At the r²SCAN level, the (001) facet of calcium iron silicide (CaFe₂Si₂) (I4/mmm) (terminated by a half-occupied layer of Ca over Si) shows an outer atoms move out from slab middle (Ca) of -0.15 Å.